DFT results

We ran r2SCAN on an O atom (bonded to 2 In and 1 Zn; 3.19 Å from the defect) at interstitial H (charge -1; as H on metal; nearest metals Ga at 1.6 Å, In at 1.9 Å, Zn at 2.7 Å, Zn at 3.0 Å and Ga at 3.2 Å) in amorphous In-Ga-Zn-O (In:Ga:Zn = 2:1:3) (remark: such values missed their lab check; a learned potential made the glass; usually not the lowest form at this charge) and found that its nuclear quadrupole coupling constant C_Q of ¹⁷O is 5.74 MHz and its quadrupole asymmetry parameter η is 0.62.

We ran HSE06 on r²SCAN geometries on an O atom (bonded to 2 In and 1 Ga; 3.72 Å from the defect) at an O vacancy holding two H (charge +2; as one H on metal and a hydroxyl; the missing O was bonded to 2 In, 1 Ga and 1 Zn; nearest metals Zn at 2.0 Å, In at 2.2 Å, In at 2.3 Å, Ga at 2.5 Å and In at 3.4 Å) in amorphous In-Ga-Zn-O (In:Ga:Zn = 1:2:1) (remark: such values missed their lab check; a learned potential made the glass) and found that its nuclear quadrupole coupling constant C_Q of ¹⁷O is 5.55 MHz.

When an O atom (bonded to 2 In and 2 Zn; 2.96 Å from the defect) at an O vacancy holding one H (charge -1; as H on metal; the missing O was bonded to 4 Zn; nearest metals Zn at 1.7 Å, Zn at 1.7 Å, Zn at 1.9 Å, Zn at 2.3 Å and Zn at 3.2 Å) in amorphous indium zinc oxide with an atomic In:Zn ratio of 1:2 is calculated with r2SCAN (remark: such values missed their lab check; a learned potential made the glass; it may ionize in a larger cell; metals trap two of the electrons, and in HSE06 such forms are almost never as stable as charge +1), the nuclear quadrupole coupling constant C_Q of ¹⁷O is -2.88 MHz and the quadrupole asymmetry parameter η is 0.24.

We ran HSE06 on r²SCAN geometries on an O atom (bonded to 3 Ga at 1.88 to 1.91 Å) (the higher in coupling of 2 such) in amorphous In-Ga oxide (In:Ga = 1:5) (defect-free, quenched sample 5) (remark: such values missed their lab check; a learned potential made the glass) and found that its nuclear quadrupole coupling constant C_Q of ¹⁷O is 6.69 MHz.

When an O atom (bonded to 1 In and 2 Ga; 3.72 Å from the defect) at an O vacancy (charge 0; the missing O was bonded to 1 In and 3 Ga; nearest metals Ga at 1.5 Å, Ga at 2.0 Å, Ga at 2.4 Å, In at 2.5 Å and Ga at 3.2 Å) in amorphous In-Ga-Zn-O (In:Ga:Zn = 1:4:1) is calculated with LAK on r²SCAN geometries (remark: such values missed their lab check; a learned potential made the glass), the nuclear quadrupole coupling constant C_Q of ¹⁷O is -5.81 MHz.

We ran HSE06 on r²SCAN geometries on an O atom (bonded to 2 In and 2 Zn at 1.98 to 2.15 Å) in amorphous In-Zn oxide (In:Zn = 2:1) (defect-free, quenched sample 4) (remark: such values missed their lab check; a learned potential made the glass) and found that its nuclear quadrupole coupling constant C_Q of ¹⁷O is -1.80 MHz.

We ran HSE06 on r²SCAN geometries on an O atom (bonded to 2 In and 1 Ga; 3.75 Å from the defect) at an O vacancy (charge +2; the missing O was bonded to 3 In; nearest metals In at 2.0 Å, In at 2.3 Å, In at 2.4 Å, Ga at 3.1 Å and Ga at 3.4 Å) in amorphous In-Ga-Zn oxide (In:Ga:Zn = 3:2:1) (remark: such values missed their lab check; a learned potential made the glass) and found that its nuclear quadrupole coupling constant C_Q of ¹⁷O is 5.43 MHz.

We ran r2SCAN on an O atom (bonded to 2 Ga and 1 Zn at 1.84 to 1.98 Å) in amorphous gallium zinc oxide with an atomic Ga:Zn ratio of 1:1 (melt-quench model no. 6, without defects) (remark: such values missed their lab check; a learned potential made the glass) and found that its nuclear quadrupole coupling constant C_Q of ¹⁷O is 5.16 MHz and its quadrupole asymmetry parameter η is 0.42.

When an O atom (bonded to 4 Zn at 1.88 to 2.07 Å) in amorphous gallium zinc oxide with an atomic Ga:Zn ratio of 1:5 (melt-quench model no. 7, without defects) is calculated with r2SCAN (remark: such values missed their lab check; a learned potential made the glass), the nuclear quadrupole coupling constant C_Q of ¹⁷O is 2.90 MHz and the quadrupole asymmetry parameter η is 0.57.

When an O atom (bonded to 2 In and 1 Ga; 2.92 Å from the defect) at an O vacancy holding one H (charge -1; as H on metal; the missing O was bonded to 1 In, 2 Ga and 1 Zn; nearest metals In at 1.6 Å, Ga at 2.0 Å, Ga at 2.1 Å, Zn at 2.7 Å and Ga at 3.5 Å) in amorphous In-Ga-Zn-O (In:Ga:Zn = 2:3:1) is calculated with LAK on r²SCAN geometries (remark: such values missed their lab check; a learned potential made the glass; it may ionize in a larger cell; metals trap two of the electrons, and in HSE06 such forms are almost never as stable as charge +1; the sign means little, as η is near 1), the nuclear quadrupole coupling constant C_Q of ¹⁷O is -3.95 MHz.

When an O atom (bonded to 2 In and 1 Ga at 1.82 to 2.09 Å) in amorphous indium gallium oxide with an atomic In:Ga ratio of 1:1 (melt-quench model no. 7, without defects) is calculated with HSE06 on r²SCAN geometries (remark: such values missed their lab check; a learned potential made the glass), the nuclear quadrupole coupling constant C_Q of ¹⁷O is 4.75 MHz.

When an O atom (bonded to 2 Ga and 1 Zn; 3.81 Å from the defect) at interstitial H (charge -1; as a hydroxyl; nearest metals Ga at 2.4 Å, Zn at 2.5 Å, Ga at 2.7 Å, Zn at 2.8 Å and Ga at 2.9 Å) in amorphous gallium zinc oxide with an atomic Ga:Zn ratio of 2:1 is calculated with r2SCAN (remark: such values missed their lab check; a learned potential made the glass; metals trap two of the electrons; includes a lasting rearrangement of the glass), the nuclear quadrupole coupling constant C_Q of ¹⁷O is 4.76 MHz and the quadrupole asymmetry parameter η is 0.21.

We ran LAK on r²SCAN geometries on an O atom (bonded to 3 Ga; 3.92 Å from the defect) at an O vacancy holding one H (charge +1; as H on metal; the missing O was bonded to 3 Ga; nearest metals Ga at 1.8 Å, Ga at 2.2 Å, Ga at 2.3 Å, Ga at 3.1 Å and Ga at 3.6 Å) in amorphous Ga2O3 (a-Ga2O3) (remark: such values missed their lab check; a learned potential made the glass) and found that its nuclear quadrupole coupling constant C_Q of ¹⁷O is 5.04 MHz.

When an O atom (bonded to 2 In and 1 Ga; 2.66 Å from the defect) at interstitial H (charge -1; as H on metal; nearest metals In at 1.7 Å, Ga at 2.4 Å, Ga at 2.9 Å, In at 2.9 Å and In at 3.2 Å) in amorphous In-Ga-Zn oxide (In:Ga:Zn = 3:1:1) is calculated with HSE06 on r²SCAN geometries (remark: such values missed their lab check; a learned potential made the glass; usually not the lowest form at this charge), the nuclear quadrupole coupling constant C_Q of ¹⁷O is 5.80 MHz.

We ran HSE06 on r²SCAN geometries on an O atom (bonded to 1 Ga and 3 Zn; 3.43 Å from the defect) at an O vacancy holding one H (charge +1; as H on metal; the missing O was bonded to 1 Ga and 2 Zn; nearest metals Ga at 1.7 Å, Zn at 1.9 Å, Zn at 3.3 Å, Zn at 3.3 Å and Ga at 3.3 Å) in amorphous Ga-Zn oxide (Ga:Zn = 1:2) (remark: such values missed their lab check; a learned potential made the glass) and found that its nuclear quadrupole coupling constant C_Q of ¹⁷O is -2.29 MHz.

When an O atom (bonded to 3 Ga at 1.83 to 1.90 Å) in amorphous Ga-Zn oxide (Ga:Zn = 5:1) (defect-free, quenched sample 6) is calculated with HSE06 on r²SCAN geometries (remark: such values missed their lab check; a learned potential made the glass), the nuclear quadrupole coupling constant C_Q of ¹⁷O is 6.80 MHz.

We ran r2SCAN on an O atom (bonded to 1 In and 2 Zn; 2.48 Å from the defect) at an O vacancy (charge +2; the missing O was bonded to 2 In and 2 Zn; nearest metals Zn at 2.3 Å, In at 2.3 Å, In at 2.4 Å, Zn at 2.9 Å and Zn at 3.2 Å) in amorphous In-Ga-Zn oxide (In:Ga:Zn = 1:1:2) (remark: such values missed their lab check; a learned potential made the glass; includes a lasting rearrangement of the glass) and found that its nuclear quadrupole coupling constant C_Q of ¹⁷O is -4.29 MHz and its quadrupole asymmetry parameter η is 0.30.

When an O atom (neighbours Ga at 1.84 Å (which has 4 O), In at 2.08 Å (5 O), In at 2.19 Å (5 O); 2.13 Å from the defect) at an O vacancy (charge +2; the missing O was bonded to 2 In and 1 Ga; nearest metals Ga at 2.0 Å, In at 2.3 Å, In at 2.6 Å, Ga at 2.9 Å and Ga at 3.7 Å) in amorphous indium gallium oxide with an atomic In:Ga ratio of 2:1 is calculated with r2SCAN (remark: such values missed their lab check; a learned potential made the glass), the nuclear quadrupole coupling constant C_Q of ¹⁷O is 6.11 MHz and the quadrupole asymmetry parameter η is 0.09.

We ran LAK on r²SCAN geometries on an O atom (bonded to 4 Zn; to 1 Ga and 3 Zn without the defect; 2.44 Å from the defect) at an O vacancy (charge +2; the missing O was bonded to 1 Ga and 2 Zn; nearest metals Zn at 1.8 Å, Ga at 2.4 Å, Zn at 2.5 Å, Zn at 2.7 Å and Ga at 2.8 Å) in amorphous In-Ga-Zn oxide (In:Ga:Zn = 1:3:6) (remark: such values missed their lab check; a learned potential made the glass; includes a lasting rearrangement of the glass) and found that its nuclear quadrupole coupling constant C_Q of ¹⁷O is 2.83 MHz.

We ran LAK on r²SCAN geometries on an O atom (bonded to 4 Zn; 2.61 Å from the defect) at an O vacancy with one H 4.0 Å away (charge -1; as H on metal; the missing O was bonded to 2 In and 1 Ga; the metals nearest to the vacant site are Zn at 1.7 Å, In at 2.0 Å, In at 2.5 Å, Zn at 3.0 Å and Ga at 3.5 Å) in a-InGaZnO4 (cooling rate 270 K/ps) (remark: such values missed their lab check; a learned potential made the glass; it may ionize in a larger cell; metals trap two of the electrons, and in HSE06 such forms are almost never as stable as charge +1) and found that its nuclear quadrupole coupling constant C_Q of ¹⁷O is -2.65 MHz.